DFT results

Crystal	Space group	Case	Theory	E_strain [meV/atom]	Direction-averaged in-plane stress σip (positive for tension) [GPa]
Ti3O5	No. 12	-1% biaxial strain in the (100) plane	PBEsol	2.713	-3.618